formula & symmetry & case & method & median free path (heat carriers) [nm] & median lifetime (heat carriers) [ps] \\
\hline
CsV(SO4)2 & P-3 & at 300 K & r2SCAN+U & 5.5 & 2.9 \\